At the r2SCAN+rVV10 level, the reaction MoHOBr2* + H2 → MoH2OBr* + HBr on Si(100)-(2×1), with one H on each dimer atom, carrying the product of MoO2Br2 → MoOBr2(H)* + O* (with what it took from the surface in brackets) (lateral cell area: 1.18 nm²) shows a final-state (FS) bond length of the new Mo–H bond of 1.70 angstrom.